Simulation summary

1. Ca2Al2Se5 (Ima2): MACE-MPA-0 (machine-learned potential) bulk modulus 49 GPa
2. Ca1 Ge1 Pt1 Si2 (No. 107): GGA-PBEsol bulk modulus 105 GPa